1. TaWS2Se2, sheet: MS2 (remark: doubtful) vacuum work function 5.85 eV
2. MgHf2N (C2/m): HSE12 theoretical electronic band gap 0.00 eV
3. CoCu<sub>2</sub>Sn<sub>4</sub> (C2/m): DFT (PBEsol) DOS within ~0.2 eV of E<sub>F</sub> 0.365 states/eV per atom, isotropic shear modulus μ (Hill approximation) 48.93 GPa, VRH Young's modulus 126.0 GPa, Hill-averaged Poisson ratio 0.288, speed of sound (longitudinal, polycrystalline) 4.380 km/s, isotropic aggregate V<sub>S</sub> 2.391 km/s
4. C4H10N2O4 (Pccn), -2% biaxial strain in the (010) plane: r2SCAN+D3(BJ)-ATM theoretical minimum direct band gap 5.676 eV
5. ordered NiS<sub>0.5</sub>Se<sub>0.5</sub> (P-4m2), at the lattice parameters of Pt<sub>2</sub>SSe: DFT (r2SCAN) near-E<sub>F</sub> spin polarization -36.92 %
6. L12 TiAl3 (Pm-3m): revTPSS DOS within ~0.2 eV of E<sub>F</sub> 0.580 states/eV per atom, Fermi-surface average of v<sub>F</sub> 5.222 10⁵ m/s
7. NbSeS (P-3m1), P-3m1 order with 12% unlike pairs: LDA (VWN) (remark: doubtful: it includes the strain energy of another functional's geometry) total energy with respect to the P-3m1 configuration with 25% unlike-atom pairs -4.302 meV atom⁻¹
8. Ti<sub>2</sub>TaMo<sub>5</sub> (P4<sub>2</sub>/mmc): DFT (PBEsol) volume 15.5 Å³/atom
9. Ba6Se4S (C2/m), +2% biaxial strain in the (100) plane, other dimensions held: DFT (PBEsol) E(ε) − E(0) 5.965 meV atom⁻¹, ⟨σ<sub>∥</sub>⟩ (tension positive) 1.354 GPa
10. Na4AuI5 (R-3m): mBJ hole eff. mass (directional harmonic avg.) 1.283 m₀
11. V<sub>4</sub>Pd (Fmmm): DFT-LDA DOS within ~0.2 eV of E<sub>F</sub> 1.261 states/eV per atom
12. LaPd<sub>4</sub>Al<sub>3</sub> (C2/m), biaxial ε<sub>∥</sub> = -2%, (0001) plane: DFT (r2SCAN) lattice parameter a 7.278 Å, b-axis lattice constant 4.202 Å, lattice parameter c 9.397 Å, density ρ 7.719 g/cm^3, mean nearest-neighbour distance 2.608 Å, distance from lanthanum to the closest atom in its first coordination shell 3.142 Å